{"formula": "clean NiSi(010) surface (indexed in Pnma with b as the shortest axis)", "case": "surface Ni atom (bonded to 5 Si, and to Ta of the adsorbate; level with the adsorbate-free surface's top heavy atom) beside reacted Ta(NMe2)5 (split into C8H24N4Ta (on Ni and Si) and C2H6N (on Ni and Si)), at a coverage of 0.44/nm²", "xc": "PBEsol ΔSCF on r2SCAN+rVV10 geometries", "remark": "its lab check passed, but had no case like this; the thin slab distorts; the surface is metastable, as it has a lower form; other products may be lower", "binding energy offset of the nickel 2p3/2 photoemission peak from the substrate's own peak [eV]": -0.37}